First-principles data

We ran r2SCAN-D4//ωB97X-D3(BJ) on gaseous HfMe(OMe) (name: methoxo(methyl)hafnium) (remark: not checked against measurements) and found that its VIE is 6.19 eV, its adiabatic ionization potential is 5.76 eV, its vertical electron affinity EA_v is 0.53 eV, its adiabatic electron affinity EA_ad is 0.58 eV and its negative-ion vertical detachment energy is 0.46 eV.
We ran PBEsol on the band of the Hf-O stretch of OH bonded to Hf (mixed with the torsion of OH bonded to Hf; one mode per cell) at the reacting site before the step O-H* + SiMe3(NMe2) → O-SiMe3* + HNMe2 on HfO2(-111) (monoclinic, hydroxylated, terminal OH 2.3/nm², bridging OH 2.3/nm²) (1.3 nm² per periodic cell) (remark: such values missed their lab check in r2SCAN+rVV10) and found that its harmonic wavenumber is 508 cm-1.